Calculated properties

r2SCAN meta-GGA run on Gd₃ONTe₂ (Pnma) finished: electric field gradient Vzz at O = -0.57 ×10²¹ V/m², EFG asymmetry (O) = 0.74, magnitude of the O quadrupole coupling constant = 0.356 MHz, maximum oxygen nuclear quadrupole resonance (NQR) frequency = 0.098 MHz, electric field gradient Vzz at N = -1.45 ×10²¹ V/m², EFG asymmetry (N) = 0.20
r2SCAN meta-GGA run on TmCo2Ge2 (I4/mmm) finished: electric field gradient Vzz at Co = -3.14 ×10²¹ V/m², EFG asymmetry (Co) = 0.00, magnitude of the Co quadrupole coupling constant = 31.9 MHz, maximum cobalt nuclear quadrupole resonance (NQR) frequency = 6.84 MHz, electric field gradient Vzz at Ge = 6.34 ×10²¹ V/m², EFG asymmetry (Ge) = 0.00
r2SCAN+rVV10 run on CeAg2CuCl8 (P-1) finished: net magnetization = 0.00 μB/atom
r2SCAN meta-GGA run on Mg₄RhAu (C2/m) finished: reflectivity at 450 nm = 58 %, reflectivity at 550 nm = 58 %, reflectivity at 633 nm = 57 %, reflectivity at 650 nm = 58 %
r2SCAN meta-GGA run on DyCuGe (P6₃mc) (remark: metallic, and in good metals electrons carry most of the heat) finished: electron thermal conductivity ke at 300 K (WF law) = 20 W/m·K, K/G = 1.64, longitudinal wave velocity = 4.36 km s⁻¹, transverse acoustic velocity = 2.53 km s⁻¹, Debye velocity = 2.81 km s⁻¹, T_Debye = 315 K, lower limit of lattice thermal conductivity = 0.74 W/m·K
r2SCAN+U run on InVSbO₆ (C2/c) finished: effective density of states in the valence band at 300 K = 3.5e+20 cm^-3, energy offset ΔE to the next same-spin valence band = 0.00 eV, E_VBM − E_VBM(opposite spin) = 1.12 eV
r2SCAN meta-GGA run on Rh₃TlSnS₂ (R3̄m) finished: CBM effective mass = 0.94 m₀
r2SCAN meta-GGA run on Ti₂Co₂Ir₂ZnIn (P4̄m2) finished: abs. cross section per particle volume (small sphere in water, 400–700 nm) = 8.1 μm²/μm³, abs. cross section per particle volume (small sphere in water, 700–1350 nm) = 4.9 μm²/μm³
r2SCAN meta-GGA run on Ba2GdZrO6 (C2/m) finished: local magnetic moment on Gd = 6.72 Bohr magnetons
r2SCAN+rVV10 run on Ag₂SnSeS₂ (Cmc2₁) finished: shear modulus = 10.5 GPa, Young's modulus E = 29.6 GPa, transverse contraction ratio = 0.41, density ρ = 5.26 g/cm3, B = 53.2 GPa, AU = 0.20
r2SCAN shifted to the HSE06 gap run on Zn₂TeF₈ (C2/m) finished: direct-transition absorption onset at α = 1 × 10⁴ cm⁻¹ = 4.52 eV, calculated onset–gap separation (E_onset − E_gap) = 0.65 eV, direct-transition absorption onset at α = 10 × 10⁴ cm⁻¹ = 4.70 eV, absorption coefficient at 589 nm from direct transitions = 0.00 per μm, η_max of an ideal 0.5 μm thick solar cell (direct transitions only) = 0.0 %
r2SCAN meta-GGA run on Na2AmF6 (P-1) finished: energy offset ΔE to the next same-spin valence band = 0.04 eV, E_VBM − E_VBM(opposite spin) = 1.38 eV
r2SCAN+rVV10 run on Fr₂NaLaCl₆ (Fm3̄m) finished: electric field gradient Vzz at Fr = 0.00 ×10²¹ V/m², electric field gradient Vzz at Na = 0.00 ×10²¹ V/m², electric field gradient Vzz at La = 0.00 ×10²¹ V/m², electric field gradient Vzz at Cl = 1.54 ×10²¹ V/m², EFG asymmetry (Cl) = 0.00, magnitude of the Cl quadrupole coupling constant = 3.04 MHz
r2SCAN meta-GGA run on LaAu2GaAl (I-4m2) finished: bulk elastic modulus = 101 GPa
r2SCAN+rVV10 run on Sn₃Te₂Se (P3̄m1) finished: imaginary part of the dielectric constant due to interband transitions at 0.5 eV = 12, imaginary part of the dielectric constant due to interband transitions at 0.75 eV = 23, imaginary part of the dielectric constant due to interband transitions at 1 eV = 37, imaginary part of the dielectric constant due to interband transitions at 1.25 eV = 50, imaginary part of the dielectric constant due to interband transitions at 1.5 eV = 60, imaginary part of the dielectric constant due to interband transitions at 2 eV = 49
r2SCAN meta-GGA run on AcCrO₃ (Pm3̄m) finished: mean atomic spin moment of chromium including its induced spin density = 2.93 Bohr magnetons
r2SCAN shifted to the HSE06 gap run on CuS₃O₉ (Cc) finished: refractive index along the a axis at 589 nm = 1.63, real part of the refractive index for E ∥ b at 589 nm = 1.68, refractive index at 589 nm normal to the ab plane = 1.75
HSE06 hybrid DFT run on GaF₃·3H₂O (R3m) finished: calculated electronic band gap = 7.75 eV
r2SCAN+rVV10 run on Tl₃InNp₂S₆ (C2/m) finished: saturation magnetic polarisation Js = 0.30 T, electron spin polarisation at εF = 100 %
r2SCAN meta-GGA run on Cu₅AuZn₇ (Imm2) finished: L* value = 89, a* value = 0.00, CIELAB b* = 0.00, chroma C* = 0.00
r2SCAN+rVV10 run on BaS2 (C2/c) finished: electron density-of-states effective mass = 2.4 m₀, effective DOS Nc (T = 300 K) = 9.3e+19 cm^-3, gap to the next-higher conduction band = 0.12 eV, mh = 1.9 m₀, hole density-of-states effective mass = 5.0 m₀, effective density of states in the valence band at 300 K = 2.8e+20 cm^-3
r2SCAN meta-GGA run on Er₁₁In₆Ge₄ (I4/mmm) finished: V/N = 24.7 Å3/atom
r2SCAN meta-GGA run on Ga₃AlP₄ (P4̄3m) finished: band gap pressure coefficient = -16.3 meV/GPa, calculated volumetric deformation potential of the energy gap = 1.44 eV, calculated direct-gap volume deformation potential aV = 1.86 eV, B = 88.3 GPa
r2SCAN+U run on CaWF6 (R-3) finished: enthalpy of formation = -3.29 eV/atom
r2SCAN+rVV10 run on Rb₃GaCl₆ (Cmc2₁) finished: NN Ga–Cl separation = 2.16 Å, NN Rb–Cl separation = 3.17 Å
r2SCAN meta-GGA run on LaHfTaN₃ (P2₁/m) finished: enthalpy of formation = -1.60 eV/atom
r2SCAN+rVV10 run on C13H14BrNO3S (P-1) finished: enthalpy of formation = -0.24 eV/atom
r2SCAN+rVV10 run on BaAgTeSe₃ (P2₁/m) finished: enthalpy of formation = -0.77 eV/atom
r2SCAN meta-GGA run on Hf₄GeSi (I422) finished: enthalpy of formation = -0.75 eV/atom
r2SCAN meta-GGA run on LaPd₆Al (P4/mmm) finished: electric field gradient Vzz at La = -2.58 ×10²¹ V/m², EFG asymmetry (La) = 0.00, magnitude of the La quadrupole coupling constant = 12.9 MHz, maximum lanthanum nuclear quadrupole resonance (NQR) frequency = 2.76 MHz, electric field gradient Vzz at Al = -0.66 ×10²¹ V/m², EFG asymmetry (Al) = 0.00
r2SCAN meta-GGA run on Fr₂KRuF₆ (Fm3̄m) finished: V/N = 19.4 Å3/atom
r2SCAN meta-GGA run on Na3CmV2O8 (P21/c) finished: V/N = 14.0 Å3/atom